Computed values

| compound | symmetry | functional | a [Å] | c [Å] | ρ_calc [g/cm^3] | average nearest-neighbor distance [Å] | shortest interatomic distance [Å] |
|---|---|---|---|---|---|---|---|
| NbMoN₂ | P6₃/mmc | PBE | 2.889 | 11.58 | 8.603 | 2.182 | 2.155 |